DFT results

crystal  space group  case  method  remark  result
ordered AlP0.125As0.625Sb0.25  Cm, #8  neutral Al-site vacancy (V_Al) (site 4 of 8), calculated in a cell of 32 atoms  DFT (PBEsol)  -  calculated width of the largest electronic gap close to EF 0.495 eV; calculated HOMO-LUMO gap 0.000 eV
ordered Hg0.5Zn0.5S0.5Se0.5  Cm, #8  -  DFT (PBEsol)  -  calculated HOMO-LUMO gap 0.000 eV
ScWN3(010) slab  P2_1/m, #11  6.9-Å-thick slab  DFT (PBEsol)  -  E_surf 1.4 J/m²
AgCu2O4  C2/c, #15  Zn substituting for Cu (Zn_Cu), substitution level 1/8  PET-OMAD-S (machine-learned potential)  -  substitution energy -0.7 eV
Ca2MnNi4As3  P-4m2, #115  neutral H at an interstitial site (H_i), calculated in a cell of 30 atoms  r2SCAN+rVV10  not the ground state  DOS within ~0.4 eV of EF 0.583 states/eV per atom; spin polarization near EF 4.95 %; net spin magnetization integrated over the cell 11.84 μ_B; maximum spin magnetic moment on a single atom 3.877 μ_B
Hf2WTiO8(010) slab  Cmm2, #35  10.1-Å-thick slab  DFT (PBEsol)  -  E_surf 0.7 J/m²
La2CoAlO6  R-3, #148  Zn substituting for Co (Zn_Co), substitution level 1/4  PBEsol+SOC  doubtful: the cells may be in different spin or electronic states, so their differences needn't come from the stated change  calculated width of the largest electronic gap close to EF 0.474 eV
AuCu2In4  C2/m, #12  -  r2SCAN meta-GGA  -  lattice parameter a 7.455 angstrom; cell parameter along the b axis 4.322 angstrom; lattice parameter c 9.284 angstrom; volumetric mass density 9.030 g/cm3; average distance from each atom to its closest neighbor 2.668 angstrom; cell angle beta (conventional cell) 105.6 deg
ordered CdS0.5Se0.5(11-20) slab  P3m1, #156  8.4-Å-thick slab  DFT (PBEsol)  -  IP 6.0 eV
YScPt(10-10) slab  P-62m, #189  12.2-Å-thick slab  r2SCAN meta-GGA  -  average distance from each atom to its closest neighbor 2.754 angstrom; distance between the top and bottom atomic planes of the slab 11.07 angstrom; minimum distance between any two atoms 2.532 angstrom
PbSnSe2(001) slab  P4/nmm, #129  12.1-Å-thick slab  DFT-LDA  -  calculated bandgap 0.5 eV
Sr2PtNiO6(11-20) slab  R-3, #148  5.6-Å-thick slab  DFT-LDA  doubtful: it includes the strain energy of another functional's geometry  E_surf 1.3 J/m²